When Fr2Cu2VTe4 (space group C222) is calculated with r2SCAN+rVV10, the mean Bader basin volume (Fr) is 40.8 Å³, the mean Bader basin volume (Cu) is 16.6 Å³, the mean Bader basin volume (V) is 12.8 Å³ and the mean Bader basin volume (Te) is 41.4 Å³.
We ran r²SCAN on NiRh2Sn4 (space group C2/m) and found that its electrons per atom (filled shells, Sn 5p) is 2.5 and its band centre from the Fermi level (filled shells, Sn 5p) is -3.18 eV.
We ran r²SCAN on monoclinic LiErW₂O₈ (space group P2/c, #13) and found that its electrons per atom (filled shells, Er 5d) is 1.1, its band centre from the valence band top (filled shells, Er 5d) is -2.98 eV, its electrons per atom (filled shells, W 5d) is 3.0, its band centre from the valence band top (filled shells, W 5d) is -3.90 eV, its electrons per atom (filled shells, O 2p) is 4.8 and its band centre from the valence band top (filled shells, O 2p) is -2.16 eV.
When orthorhombic BaPtZn₂ (space group Cmcm, #63) is calculated with r²SCAN, the field gradient Vzz (Ba) is -11.1 ×10²¹ V/m², the field gradient's asymmetry (Ba) is 0.83, the quadrupole coupling size (Ba) is 63.1 MHz, the highest NQR line (Ba) is 34.9 MHz, the field gradient Vzz (Zn) is 6.62 ×10²¹ V/m² and the field gradient's asymmetry (Zn) is 0.19.
We ran r2SCAN+rVV10 on pharmacolite (CaHAsO₄·2H₂O) and found that its electrons per atom (filled shells, H 1s) is 0.4, its band centre from the valence band top (filled shells, H 1s) is -6.17 eV, its electrons per atom (filled shells, As 4s) is 0.5, its band centre from the valence band top (filled shells, As 4s) is -7.97 eV, its electrons per atom (filled shells, As 4p) is 1.2 and its band centre from the valence band top (filled shells, As 4p) is -4.09 eV.
When monoclinic Ag₅Zn₂Al₄ (space group C2/m, #12) is calculated with r²SCAN, the permittivity at 633 nm (ε1) is -11 and the permittivity at 633 nm (ε2) is 29.
When Na2CaPuO4 (space group P2/m) is calculated with r2SCAN+U, the largest spin moment within a sphere is 3.52 μB.
When trigonal calcium sulfhydrate (space group P-3m1, #164) is calculated with r2SCAN+rVV10, the nearest neighbours (H–S) is 1.34 Å and the nearest neighbours (Ca–S) is 2.84 Å.
We ran r²SCAN on tetragonal Ag₆GaSn (space group P4/mmm, #123) and found that its reflectance (450 nm) is 56 %, its reflectance (550 nm) is 81 %, its reflectance (633 nm) is 89 % and its reflectance (650 nm) is 89 %.
When monoclinic FrAgGeO₃ (space group C2/m, #12) is calculated with r²SCAN, the quadrupole coupling size (Ge) is 57.2 MHz and the highest NQR line (Ge) is 9.27 MHz.
When TaBe12 (space group I4/mmm) is calculated with r²SCAN, the states at Fermi level with spin-orbit coupling is 0.19 per eV per atom and the cohesive energy with spin-orbit coupling is 4.24 eV/atom.
When monoclinic CdIn₂UCl₈ (space group P2/m, #10) is calculated with r2SCAN+U, the energy above hull is 96 meV/atom and the density is 3.68 g/cm³.
We ran r²SCAN on NiPd (space group Pmma) and found that its electrons per atom (filled shells, Ni 3d) is 8.7, its band centre from the Fermi level (filled shells, Ni 3d) is -2.12 eV, its electrons per atom (filled shells, Pd 4d) is 9.3 and its band centre from the Fermi level (filled shells, Pd 4d) is -3.24 eV.
We ran r²SCAN on tetragonal La₂MgSn₉ (space group P4/mmm, #123) and found that its elastic constant (C11) is 71.7 GPa, its elastic constant (C12) is 49.6 GPa, its elastic constant (C13) is 48.7 GPa, its elastic constant (C33) is 67.6 GPa, its elastic constant (C44) is 13.8 GPa and its elastic constant (C66) is 28.5 GPa.
When La2MgRuC (space group P4/mmm) is calculated with r²SCAN, the permittivity at 633 nm (ε1) is -2.9 and the permittivity at 633 nm (ε2) is 15.
When Y2SbS (space group R-3m) is calculated with r2SCAN+rVV10, the states at the Fermi level per eV per atom of its element (Y 4d) is 0.61, the states at the Fermi level per eV per atom of its element (Sb 5s) is 0.005, the states at the Fermi level per eV per atom of its element (Sb 5p) is 0.14 and the states at the Fermi level per eV per atom of its element (S 3p) is 0.060.